First-principles data

HSE06 on r²SCAN geometries gives an H atom (neighbours Ga at 1.65 Å (which has 3 O), Zn at 1.94 Å (3 O); nearest O at 2.58 and 2.74 Å) at an O vacancy holding one H (charge 0; as H on metal; the missing O was bonded to 1 In, 1 Ga and 1 Zn; nearest metals Ga at 1.9 Å, Zn at 2.3 Å, In at 2.3 Å, Zn at 2.7 Å and In at 3.2 Å) in amorphous InGaZnO4 of low density (5.24 g/cm³) (remark: a learned potential made the glass; it may ionize in a larger cell; this form is never the stable one in HSE06) a l = 0 component of the spin population in the atom's PAW augmentation sphere of 0.009 electrons.